DFT-LDA run on cubic Ca₂TiBiO₆ (space group Fm3̄m) finished: V/N = 13.2 Å^3/atom
EAM (force field) run on dhcp Al (space group P6₃/mmc), +1.5% shear strain between [1-100] and [11-20] finished: lowest optical phonon frequency at Γ (imaginary shown as negative) = 65.98 cm^-1